MgHgSe₂ (P3m1), neutral Mg interstitial, 36 atoms per supercell, pure elements as reference / DFT (LDA) / ΔE_f -1.01 eV